Calculated properties

With HSE, we obtain for Sr4Hf3O10 in I4/mmm a calculated band gap of 5.29 eV.
With HSE, we obtain for SrLa2Sc2Al2SiO12 in I4_1/acd a calculated band gap of 5.38 eV.
Calculations on Ag31SbO16N16S8 in P1 with r²SCANh yield a calculated band gap of 1.26 eV.
Calculations on MoZn4In8Sn3P16 in P-4m2 with r²SCAN yield a calculated band gap of 0.69 eV.
Calculations on Mg4Sc5In3S16 in P2 with HSE yield a calculated band gap of 2.94 eV.
When MoO3 (Pnma) is measured, the optical gap is 3.05 eV. Calculations on molybdic oxide in Fdd2 with r²SCAN yield a calculated band gap of 3.30 eV.
With r²SCANh, we obtain for ZnB6N6 in P-62m a calculated band gap of 1.38 eV.
When InSe (R3m) is measured, the band gap is 1.32 eV (rhombohedral, indirect). Calculations on γ-InSe in R3m (start: r²SCAN) with GW (G0W0@r²SCAN) yield a calculated band gap of 1.43 eV.
Calculations on PbCu16Be7SnSi7Te32 in P-42m with HSEsol yield a calculated band gap of 0.77 eV.
Calculations on Cs2WNIBr4 in I4mm with HSE yield a calculated band gap of 1.54 eV.
With HSE, we obtain for natisite-type Li2TiGeO5 a calculated band gap of 5.55 eV.
Calculations on Rb2CuAsSe4 in I-4 with HSE yield a calculated band gap of 1.74 eV.